First-principles data

C₂Ge₃Si₇ (Cm, no. 8) by LDA → energy of formation 0.5 eV/atom